Computed values

Calculations on the (110) face of chromatite (CaCrO₄) (7.8 Å thin film) with WC (remark: doubtful) yield a VBM depth below vacuum of 7.2 eV.
With r2SCAN meta-GGA, we obtain for BaCdOSe (space group No. 6) an average volume per atom of 24 Å3/atom.